Simulation summary

the aqueous cleavage of the Si-O bond of Si(OSiH3)2(OH)-OSiH3 (a cluster model of SiO2) by HF2⁻, 3 further explicit waters, etchant at 1 mol/L, associative path
functional: DLPNO-CCSD(T)/CBS//B3LYP-D4 plus ωB97M-V/SMD solvation
remark: this method missed its lab check
ΔG$_{PC}$ relative to isolated reactants (T = 25 °C): 26.7 kJ mol⁻¹

amorphous TiO2, one He atom, at one cell's lowest site, centred 2.35 Å from the nearest atom of the undisturbed glass, closest contact He to O 2.41 Å, at rest
functional: r2SCAN+rVV10
remark: a learned potential made the glass
He Bader charge: -0.02 e
maximum host-atom displacement: 0.06 Å
distortion energy of the glass matrix: 0.01 eV

bare molybdenum(110), reaction InMe3 → InMe2* + Me* (InMe3 = trimethylindium) at a full inhibitor layer of (dimethylamino)trimethylsilane (bound by SiMe3(NMe2) → SiC5H14N* + ½ H2; 2.0 per nm²), less one molecule per cell,, 1.54 nm² cell, gas at 10 Pa
functional: transition-state theory on r2SCAN+rVV10
remark: not checked against measurements; an upper limit; other bonds change too; with estimated vibrations
log10(net TOF / s⁻¹) at 150 °C, without competing reactions: 4.3
log10(net TOF / s⁻¹) at 250 °C, without competing reactions: 4.3
log10(net TOF / s⁻¹) at 350 °C, without competing reactions: 4.2

wurtzite Ga0.75Sc0.25N with La on 16.7% of the cation sites, stress-free, one quasi-random Ga28Sc12La8N48 cell, uniform polarization reversal through the layered hexagonal structure
functional: r2SCAN+rVV10
transition-state cell volume normalized per cation site: 26.40 Å3
transition-state c/a ratio: 1.352
calculated E$_{gap}$ (at the transition state): 1.51 eV